Computed values

We ran LDA on Hf2MnVPt4 [#65] and found that its density of states within about 0.2 eV of the Fermi energy is 0.942 states/eV per atom, its spin polarisation of the electronic states near the Fermi level is -9.41 % and its maximum local spin moment is 3.286 μB.